First-principles data

[r2SCAN+rVV10] α-cristobalite SiO2(101) with 4.9 single silanols per nm², reaction La-O-H* + ZnEt2 → La-O-ZnEt* + C2H6 (next cycle's ligand exchange; following O-H* + LaCp3 → O-La(C5H5)2* + CpH and then O-La(C5H5)2* + H2O → O-La(C5H5)(OH)* + CpH and then O-La(C5H5)(OH)* + H2O → O-La(OH)2* + CpH; the grafted La is bonded to two O and two OH of the surface), 1.63 nm² cell (remark: the starting surface has a lower form): length of the new Zn-O bond in the product = 1.97 Å
[r2SCAN+rVV10] hydroxylated wurtzite ZnO(0001), with 5.6 bridging OH per nm², reaction O-H* + O-ZnCl* → (O)2Zn* + HCl (later ligand exchange; following O-H* + ZnCl2 → O-ZnCl* + HCl; the grafted Zn is bonded to one O and one OH of the surface), A_cell = 1.08 nm² (remark: the polar slab has an unscreened field): length of the new Zn-O bond in the product = 1.75 Å